DFT results

[rev-vdW-DF2] TiI4 adsorbed on Al-terminated γ-TiAl(110) precovered with 6.6 C2H5 per nm², 1.37 nm² cell (remark: this method missed its lab check on clean surfaces; the surface itself rearranges; the program warned about an electronic state; may include a further rebuilding of the surface; it binds differently on the clean surface): adsorption energy relative to that on the clean surface (positive = destabilized) = 0.34 eV
[r2SCAN+rVV10//rev-vdW-DF2] AlH(CH3) adsorbed on Al-terminated RuAl(100) precovered with 2.5 (EtCp) per nm², 1.61 nm² cell (remark: the same calculation in rev-vdW-DF2 missed its lab check on clean surfaces; the layer rearranges into a higher form than its reference, and a lower one may exist; the search may have missed a lower arrangement of the layer; the clean surface's cell may differ in width): adsorption energy relative to that on the clean surface (positive = destabilized) = 0.15 eV
[r2SCAN+rVV10//rev-vdW-DF2] Si3H8 adsorbed on Co/Si-terminated CoSi(100) precovered with 1.3 iPr-amd per nm², 1.56 nm² cell, iPr-amd: N,N'-diisopropylacetamidinate (remark: the same calculation in rev-vdW-DF2 missed its lab check on clean surfaces; an adsorbate has partly split; an adsorbed state may be short-lived; it may split as it lands; the slab's lower magnetic state isn't used; the clean surface's cell may differ in width): adsorption energy relative to that on the clean surface (positive = destabilized) = 0.28 eV
[rev-vdW-DF2] SiH2I2 adsorbed on Ni-terminated δ-Ni2Si(100) (axes b < a < c) precovered with 22.9 Ni per nm², slab cell with a surface area of 1.05 nm² (remark: this method missed its lab check on clean surfaces; it may split as it lands; an adsorbate has partly split; an adsorbed state may be short-lived; it binds differently on the clean surface): adsorption energy relative to that on the clean surface (positive = destabilized) = 1.03 eV
[r2SCAN+rVV10//rev-vdW-DF2] O adsorbed as a single atom on Ru(10-15) carrying 2.4 CH3C(NCH3)2 fragments/nm², 1.69 nm² cell, Me-amd: N,N'-dimethylacetamidinate (remark: the same calculation in rev-vdW-DF2 missed its lab check on clean surfaces; the clean surface's cell may differ in width): adsorption energy relative to that on the clean surface (positive = destabilized) = 0.16 eV
[rev-vdW-DF2] Si2Cl6 on Si-terminated tetragonal MoSi2(112) with 1.8 C6H6 nm⁻² preadsorbed, slab cell with a surface area of 1.65 nm² (remark: this method missed its lab check on clean surfaces; the clean surface's cell may differ in width): adsorption energy relative to that on the clean surface (positive = destabilized) = -0.16 eV
[RPBE//rev-vdW-DF2] Ir(MeCp)(cod) adsorbed on Ir(211) precovered with 7.7 NH per nm², 1.82 nm² cell, cod: 1,5-cyclooctadiene (remark: the same calculation in rev-vdW-DF2 missed its lab check on clean surfaces; an adsorbate's ring lies on the surface, and has nearly left its metal; it binds differently on the clean surface): adsorption energy relative to that on the clean surface (positive = destabilized) = 1.61 eV
[optB88-vdW//rev-vdW-DF2] atomic I adsorbed on Ni/Si-terminated NiSi(111) precovered with 0.6 iPr-dad per nm², 1.54 nm² cell, iPr-dad: 1,4-diisopropyl-1,4-diazabutadiene (remark: the same calculation in rev-vdW-DF2 missed its lab check on clean surfaces; the clean surface's cell may differ in width): adsorption energy relative to that on the clean surface (positive = destabilized) = -0.11 eV
[rev-vdW-DF2] HI adsorbed on Si-terminated Mo3Si(110) precovered with 5.9 I per nm², 1.35 nm² cell (remark: this method missed its lab check on clean surfaces; an adsorbed state may be short-lived; it binds differently on the clean surface): adsorption energy relative to that on the clean surface (positive = destabilized) = 0.33 eV
[RPBE//rev-vdW-DF2] CH3O adsorbate on Mo(321) precovered with acetylacetonate (acac) at an areal density of 1.8 nm⁻², 1.67 nm² cell, acac: acetylacetonate (remark: the same calculation in rev-vdW-DF2 missed its lab check on clean surfaces; the layer has a lower arrangement that the search missed; the clean surface's cell may differ in width): adsorption energy relative to that on the clean surface (positive = destabilized) = 0.06 eV
[optB88-vdW//rev-vdW-DF2] TiF4* on Al-terminated Al3Ti(110) precovered with 17.1 Al*/nm², slab cell with a surface area of 1.4 nm² (remark: the same calculation in rev-vdW-DF2 missed its lab check on clean surfaces; it binds differently on the clean surface): adsorption energy relative to that on the clean surface (positive = destabilized) = 1.89 eV
[r2SCAN+rVV10//rev-vdW-DF2] I2 adsorbed on Si-terminated MnP-type RhSi(011) (axes b < a < c) precovered with 8.8 Cl per nm², slab cell with a surface area of 1.58 nm² (remark: the same calculation in rev-vdW-DF2 missed its lab check on clean surfaces; an adsorbed state may be short-lived): adsorption energy relative to that on the clean surface (positive = destabilized) = 0.53 eV
[optB88-vdW//rev-vdW-DF2] Al(CH3)2 on Al/Co-terminated CoAl(110) with 3.3 preadsorbed CH2CHCH2 per nm², slab cell with a surface area of 0.91 nm² (remark: the same calculation in rev-vdW-DF2 missed its lab check on clean surfaces; an adsorbed state may be short-lived): adsorption energy relative to that on the clean surface (positive = destabilized) = 0.00 eV
[rev-vdW-DF2] atomic H adsorbed on Al/Sc-terminated Al3Sc(111) precovered with 2.5 Me-amd per nm², 2.03 nm² cell, Me-amd: N,N'-dimethylacetamidinate (remark: this method missed its lab check on clean surfaces; the clean surface's cell may differ in width): adsorption energy relative to that on the clean surface (positive = destabilized) = 0.07 eV
[r2SCAN+rVV10//rev-vdW-DF2] SiHI2 adsorbed on Si-terminated tetragonal WSi2(112) precovered with 4.8 CH3 per nm², 1.24 nm² cell (remark: the same calculation in rev-vdW-DF2 missed its lab check on clean surfaces; the surface itself rearranges; the layer rearranges into a higher form than its reference, and a lower one may exist; an adsorbed state may be short-lived): adsorption energy relative to that on the clean surface (positive = destabilized) = 1.20 eV
[r2SCAN+rVV10//rev-vdW-DF2] adsorbed Ti(CH3)Cl3 on the Si-terminated (111) surface of C54-phase TiSi2 at a N(CH3)2 precoverage of 3.7 nm⁻², slab cell with a surface area of 1.36 nm² (remark: the same calculation in rev-vdW-DF2 missed its lab check on clean surfaces; an adsorbed state may be short-lived; it binds differently on the clean surface): adsorption energy relative to that on the clean surface (positive = destabilized) = 0.49 eV
[rev-vdW-DF2] CH3 adsorbed on Al/Ni-terminated NiAl(110) precovered with 1.2 iPr-dad per nm², 1.64 nm² cell, iPr-dad: 1,4-diisopropyl-1,4-diazabutadiene (remark: this method missed its lab check on clean surfaces; the clean surface's cell may differ in width): adsorption energy relative to that on the clean surface (positive = destabilized) = -0.01 eV
[optB88-vdW//rev-vdW-DF2] atomic I adsorbed on Si-terminated CoSi2(111) precovered with 0.7 iPr-dad per nm², 1.49 nm² cell, iPr-dad: 1,4-diisopropyl-1,4-diazabutadiene (remark: the same calculation in rev-vdW-DF2 missed its lab check on clean surfaces; the clean surface's cell may differ in width): adsorption energy relative to that on the clean surface (positive = destabilized) = -0.09 eV
[optB88-vdW//rev-vdW-DF2] IrCl3 adsorbed on Si-terminated IrSi(011) (axes b < a < c) precovered with 7.6 CH3 per nm², slab cell with a surface area of 1.57 nm² (remark: the same calculation in rev-vdW-DF2 missed its lab check on clean surfaces; the layer rearranges into a higher form than its reference, and a lower one may exist; it may split as it lands; a bond is so stretched that an adsorbate may be little more than its pieces; an adsorbed state may be short-lived): adsorption energy relative to that on the clean surface (positive = destabilized) = 2.46 eV
[rev-vdW-DF2] SiH2Cl2 adsorbed on Ru/Si-terminated CsCl-type RuSi(110) precovered with 16.5 Ru per nm², slab cell with a surface area of 0.97 nm² (remark: this method missed its lab check on clean surfaces; the program warned about an electronic state; an adsorbed state may be short-lived; it may split as it lands; it binds differently on the clean surface): adsorption energy relative to that on the clean surface (positive = destabilized) = 0.92 eV
[r2SCAN+rVV10//rev-vdW-DF2] adsorbed AlH(CH3)2 on Al-terminated Al3Ta(110) carrying 7.2 pre-adsorbed Br per nm², slab cell with a surface area of 1.4 nm² (remark: the same calculation in rev-vdW-DF2 missed its lab check on clean surfaces; the surface itself rearranges; the layer rearranges into a lower form than its reference; may include a further rebuilding of the surface; it binds differently on the clean surface): adsorption energy relative to that on the clean surface (positive = destabilized) = 0.79 eV
[optB88-vdW//rev-vdW-DF2] SiH3CH3 on Si-terminated NbSi2(10-12) with a preadsorbed N(CH3)2 density of 3.9 × 10¹⁴ cm⁻², slab cell with a surface area of 1.53 nm² (remark: the same calculation in rev-vdW-DF2 missed its lab check on clean surfaces; an adsorbed state may be short-lived; it binds differently on the clean surface): adsorption energy relative to that on the clean surface (positive = destabilized) = 0.30 eV
[rev-vdW-DF2] Rh(acac)3 adsorbed on Rh(211) precovered with 5.6 NH per nm², 1.78 nm² cell, acac: acetylacetonate (remark: this method missed its lab check on clean surfaces; it binds differently on the clean surface): adsorption energy relative to that on the clean surface (positive = destabilized) = 1.46 eV
[rev-vdW-DF2] AlH3(N(CH3)3) adsorbate on the Al,Rh-terminated RhAl(110) slab bearing 3.0 preadsorbed CH2CHCH2 per nm², slab cell with a surface area of 1.01 nm² (remark: this method missed its lab check on clean surfaces; it may split as it lands): adsorption energy relative to that on the clean surface (positive = destabilized) = 0.86 eV